{"compound": "Ag2Cu2TeO6", "space_group": "C2/m", "system": "(110) surface", "method": "r2SCAN", "adsorption energy of H on an anion [eV]": -0.63}
{"compound": "rhombohedral calcium uranium oxide CaUO₄", "space_group": "#166", "system": "(011̄2) facet, on: anion", "method": "r2SCAN", "adsorption energy of H on an anion [eV]": -0.92}
{"compound": "orthorhombic molybdenum oxide MoO₃", "space_group": "#19", "system": "(101) facet, on: anion", "method": "r²SCAN+U", "adsorption energy of H on an anion [eV]": -0.94}
{"compound": "orthorhombic strontium magnesium vanadium oxide SrMgVO₅", "space_group": "#19", "system": "(110) facet, on: anion", "method": "r²SCAN+U", "adsorption energy of H on an anion [eV]": -2.98}
{"compound": "tetragonal tantalum molybdenum oxide TaMo₂O₆", "space_group": "#102", "system": "(110) facet", "method": "r²SCAN+U", "adsorption energy of H on an anion [eV]": -0.99}
{"compound": "orthorhombic titanium tungsten oxide Ti₂₁W₂O₄₈", "space_group": "#16", "system": "(001) facet", "method": "r²SCAN+U", "adsorption energy of H on an anion [eV]": -0.81}
{"compound": "GaTi3O8", "space_group": "P-1", "system": "(100) surface, on: anion", "method": "r²SCAN+U", "adsorption energy of H on an anion [eV]": -2.92}
{"compound": "BiScO4", "space_group": "P2/c", "system": "(11-1) surface, on: anion", "method": "r2SCAN", "adsorption energy of H on an anion [eV]": -2.54}
{"compound": "triclinic nickel vanadium oxide Ni₄V₉O₂₇", "space_group": "#1", "system": "(100) facet", "method": "r²SCAN+U", "adsorption energy of H on an anion [eV]": -2.60}
{"compound": "monoclinic Co₆O₇(OH)₅", "space_group": "#11", "system": "(101) facet, on: anion", "method": "r²SCAN+U", "adsorption energy of H on an anion [eV]": -2.01}
{"compound": "T′-Nd₂CuO₄", "space_group": "#139", "system": "(001) facet, on: anion", "method": "r2SCAN", "adsorption energy of H on an anion [eV]": -1.73}
{"compound": "rhombohedral scandium molybdenum oxide Sc₃MoO₆", "space_group": "#148", "system": "(213̄1) facet", "method": "r²SCAN+U", "adsorption energy of H on an anion [eV]": -0.76}
{"compound": "monoclinic silver niobium oxide AgNb₂O₆", "space_group": "#14", "system": "(001) facet", "method": "r2SCAN", "adsorption energy of H on an anion [eV]": -2.36}
{"compound": "orthorhombic yttrium tungsten oxide YWO₄", "space_group": "#65", "system": "(010) facet", "method": "r²SCAN+U", "adsorption energy of H on an anion [eV]": -0.43}